Within HSE06, the (1 1 1) cubic Ag2O surface (5.4 Å film) is found to have a valence band maximum below the vacuum level of 5.96 eV.